According to HSE06-D3//r2SCAN+rVV10, AsH3 on 1 ML OH-capped 4H-SiC(0001) (one OH atop each top Si) (molecularly adsorbed at 1.02 per nm²) (remark: not checked against measurements; an idealized termination) has an adsorption energy E_ads (negative = exothermic) of -0.26 eV. According to LAK + Boltzmann transport with a constant mean free path, HfOsP in P-62m (r2SCAN structure) (remark: not checked against measurements) has a transverse Lorentz-force magnetoresistance Δρ/ρ (mean over three axes, B × MFP = 100 T nm) of 2.6 %, a transverse Lorentz-force magnetoresistance Δρ/ρ (mean over three axes, B × MFP = 1000 T nm) of 58 %, an orbital Δρ_∥/ρ_0 averaged over three axes at Bℓ = 100 T·nm of 1.3 % and an orbital Δρ_∥/ρ_0 averaged over three axes at Bℓ = 1000 T·nm of 26 %. According to HSE06-D3(BJ)//r2SCAN+rVV10, the etch step (*O)2SiF2 + HF(g) → (*O)SiF3 + *OH (HF breaking the Si-O back bond) on amorphous SiO2 surface with an OH density of 4.1 nm⁻² (one Si at the site coordinated before the step to F at 1.58 and 1.58 Å and O at 1.59 and 1.61 Å, 1.45 nm² simulation cell) (remark: r2SCAN+rVV10 missed its lab check on barriers; one patch of a glass that a learned potential made; one site of one small amorphous model; the surface is metastable, as it has a lower form) has a ΔE‡ relative to the adsorbed state of 0.81 eV, an E_TS relative to the separated reactants of 0.56 eV, a reverse activation energy of 0.83 eV and a largest cumulative energy rise between any state and a later one on the reaction pathway of 0.81 eV. At the DFT (r2SCAN) level, monoclinic (P21/c) Hf0.5Zr0.5O2 with Ce on 9.38% of the cation sites (stress-free, one quasi-random Zr15Hf14Ce3O64 cell) (remark: not checked against measurements) shows an energy difference from the polar Pca2_1 phase, E − E(Pca2_1) of -34.0 meV per formula unit. According to HSE06 ΔSCF on r2SCAN+rVV10 geometries, an F atom (in F5W; bonded to W, and to Ga of the surface) of the adsorbed product of the step O-H* + WF6 → O-WF5* + HF on OH-terminated amorphous InGaZnO4 (6.9 OH nm⁻²) (at a coverage of 0.86/nm²) (remark: not checked against measurements; one small patch, and a learned potential made the glass; the surface is metastable, as it has a lower form; the product may have lower forms) has a F 1s core-level shift with respect to W-bound F in gaseous WF6 of -2.95 eV. At the HSE06 (relaxed in HSE06) level, a single Cl-for-O substitution in an amorphous oxide with cation composition In:Ga:Zn = 4:2:3 (n-type limit (E_F at the CBM), chemical potentials set by ½Cl2 and ½O2, original first shell of the O site: Zn at 2.08 Å, In at 2.11, 2.18 and 2.21 Å) (remark: a learned potential made the glass; not checked against measurements; one site in one model) shows a formation energy in charge state +1 of 2.33 eV and a formation energy in charge state -1 of 4.03 eV. At the DFT (LDA) level, wurtzite AlN with Be on 2.08% of the cation sites and O on 2.08% of the anion sites (zero stress, one Al47BeN47O SQS supercell, best unconstrained minimum-energy path found for switching 48 f.u.) (remark: not checked against measurements) shows a polarization switching barrier of 92.4 meV per formula unit. At the r2SCAN with a full core hole level, an O atom (neighbours Zn at 1.98 Å (which has 4 O), In at 2.11 Å (5 O), Zn at 2.12 Å (5 O), In at 2.27 Å (6 O)) in a-In–Ga–Zn–O with cation ratio In:Ga:Zn = 2:2:1 (quenched structure 4, no defects, broadening of 1 eV, energy axis shifted so the ZnO peak matches experiment) (remark: not checked against measurements; a learned potential made the glass) shows an oxygen K-edge photoabsorption cross section at peak 1 of 3 of 0.91 Mb, an O K-edge absorption cross section at the 2nd of 3 peaks of 0.75 Mb and a photoabsorption cross-section σ at the 3rd of 3 O K-edge peaks of 0.56 Mb. At the r2SCAN+rVV10//rev-vdW-DF2 level, the reaction chain-C6* → CCCCC* + C* on Si-terminated tetragonal MoSi2(112) (chain-C6: a chain of bare carbon atoms) (remark: the same calculation in rev-vdW-DF2 missed its lab check; the surface itself rearranges; only an estimate, as no saddle converged) shows a transition-state energy relative to the adsorbed reactant of 2.05 eV. At the r2SCAN+rVV10 level, a surface Hf atom (bonded to 6 O, and to O of the adsorbate; 1.9 Å below the adsorbate-free surface's top heavy atom) beside the adsorbed product of the step O-Hf(NEt2)3* + H2O → O-Hf(NEt2)2(OH)* + HNEt2 (earlier: Hf(NEt2)4 binds at O-H and loses NEt2 as HNEt2) on hydroxylated monoclinic HfO2(-111), with 2.3 terminal OH and 2.3 bridging OH per nm² (coverage 0.76 per nm²) (remark: the product may have lower forms) shows a shortest Hf–O bond of 2.04 Å, a maximum Hf–O bond length of 2.26 Å and a Hf(surface)-O(adsorbate) bond distance of 2.19 Å. At the r2SCAN+rVV10//rev-vdW-DF2 level, the reaction CH2C(O)CHC(CH2)O* + O* → CH2C(O)CHC(CH)O* + OH* on Rh(211) (remark: the same calculation in rev-vdW-DF2 missed its lab check; the slab's lower magnetic state isn't used) shows an activation energy E_a (reference: reactants adsorbed separately) of 1.47 eV. At the DFT-PBEsol level, tetragonal (P42/nmc) ZrO2 with Y on 6.25% of the cation sites and compensating vacancies on 1.56% of the O sites (clamped to the polar phase's (001) plane at +1% biaxial strain, in its own lowest orientation, one quasi-random Zr30Y2O63 cell) (remark: not checked against measurements) shows an average high-frequency dielectric constant ε_∞ of 5.42. At the rev-vdW-DF2 level, an interstitial fluorine impurity just beneath the (111) face of copper (2.0 F atoms/nm², lowest-energy site 2.15–4.3 Å below the surface) shows a maximal displacement magnitude among host atoms of 0.74 Å and a host-lattice strain energy of 1.73 eV. At the hybrid DFT (HSE06) level, substitutional F at the O site in amorphous Ga2O3 (in place of an O atom that had three Ga nearest neighbors at 1.79, 1.86 and 1.98 Å) (remark: a learned potential made the glass; not checked against measurements; one site in one model; the ion has left its site, so it's more like an interstitial near a neutral vacancy) shows a (+/-) thermodynamic transition level below the conduction band edge of -0.12 eV. According to PBEsol (partly with r2SCAN force constants) + T-matrix and Boltzmann transport, a P substitutional on O in wurtzite zinc monoxide (charge state -1, free-carrier scattering neglected, defect concentration 1 × 10²⁰ cm⁻³, directionally averaged) (remark: the same calculation in r2SCAN missed its lab check on dopants that give free carriers; the defect's scattering is probably a little low; the change in the bonds probably reaches beyond the atoms calculated) has a phonon thermal conductivity at 300 K with defect-induced force-constant changes but no mass difference of 33.2 W/m-K. According to harmonic transition-state theory on r2SCAN+rVV10//rev-vdW-DF2, the reaction TiCpCl3* + H* → TiCl3* + CpH* on Si-terminated TiSi(210) (axes b < c < a) (remark: the same calculation in rev-vdW-DF2 missed its lab check on barriers; the saddle is only one stage's, and another may be higher; a lower path, on which other bonds change too, may exist; a much lower path may exist; DFT didn't follow the whole path) has a log10 of the forward rate coefficient in s⁻¹ per surface site at 200 °C, for unit coverages of the reactants of -1.9, a log10 of the forward rate coefficient in s⁻¹ per surface site at 300 °C, for unit coverages of the reactants of 0.8, a log10 of the forward rate coefficient in s⁻¹ per surface site at 400 °C, for unit coverages of the reactants of 2.6 and a log10 of the reverse rate constant in s⁻¹ at 300 °C, per site at unit coverages of 4.9.